Computed values

At the HSE06 on r²SCAN+rVV10 geometries level, a free-standing (010) slab of polar orthorhombic (Pca21) ZrO2 with 4 cation layers (bare slab, polar direction along c) (remark: this method missed its lab check; the k-mesh can miss a band edge) shows an average bulk-referenced IP of the two surfaces of 8.39 eV.

At the HSE06 on r²SCAN+rVV10 geometries level, a free-standing (101) slab of polar orthorhombic (Pca21) Hf0.5Zr0.5O2 with 8 cation layers (polar axis c, Hf and Zr in alternate planes, at -1.5% biaxial strain, bare, faces named by its polarization as cut) (remark: not checked against measurements; the film left that phase as it relaxed, and what it became depends on the search; the k-mesh can miss a band edge) shows an IP of the P+ surface of 7.33 eV, an ionisation energy at the polarisation's negative face of 7.13 eV, an electron affinity χ of the positively poled surface of 2.32 eV, a χ (P⁻ surface) of 2.12 eV and a theoretical band gap (counting any surface states) of 5.01 eV.

According to HSE06 on r²SCAN+rVV10 geometries, a free-standing (101) slab of polar orthorhombic (Pca21) HfO2 with 8 cation layers (c as polar axis, positive polar surface functionalized with OH⁻ and negative one with H⁺, areal density 1 per 36 Å² each) (remark: not checked against measurements; sensitive to the arrangement of H; the k-mesh can miss a band edge) has an IP of the P+ surface of 7.00 eV, an ionisation energy at the polarisation's negative face of 6.72 eV, an electron affinity χ of the positively poled surface of 1.72 eV, a χ (P⁻ surface) of 1.43 eV and a theoretical band gap (counting any surface states) of 5.29 eV.